Calculated properties

Task: estimate the revPBE result for TiW (Pm-3m, cubic).
Answer: computed band gap 0.00 eV

Task: estimate the DFT-PBEsol result for HfZr2TiO8 (C2/m, monoclinic).
Answer: energy of formation -3.42 eV per atom

Task: estimate the DFT-PBE result for Mo3IrO8 (R-3) (-2.4% biaxial strain in the (0001) plane).
Answer: lattice constant a 6.886 Å, lattice constant c 8.786 Å, density 8.397 g/cm³, mean distance to the nearest neighbour 2.007 Å, shortest distance from Mo to its first shell of neighbours 1.992 Å and longest distance from Mo to its first shell of neighbours 2.044 Å

Q: What does DFT-PBE give for MnZn (Pm-3m, cubic) (at the lattice parameters of AgZn)?
A: The computed band gap is 0.00 eV.